Computed values

r²SCAN+rVV10 predicts that the band of the umbrella of CH3 bonded to Si (2 modes per cell) at the reacting site after the step O-H* + SiMe3(OMe) → O-SiMe2(OMe)* + CH4 on amorphous SiO2 surface with 4.1 OH groups per nm² (A_cell = 1.5 nm²) (remark: not checked against measurements; one small patch, and a learned potential made the glass; the product may have lower forms) has an IR band intensity per simulation cell (electric field along the surface normal) of 28 km/mol.